crystal & symmetry & functional & lightness (L*) & CIE a* & b* value & chroma in the CIE L*a*b* colour space \\
\hline
monoclinic BaNi$_3$Ge$_2$ & C2/m & r2SCAN & 75 & 1 & 8 & 8 \\
PtTe5 & Cmmm & r²SCAN+rVV10 & 89 & -2 & 4 & 5 \\
monoclinic YAu$_2$Al$_3$ & C2/m & r2SCAN & 77 & 0.00 & -1 & 1 \\
Ca3RhC4 & C2/m & r2SCAN & 60 & 6 & -7 & 9 \\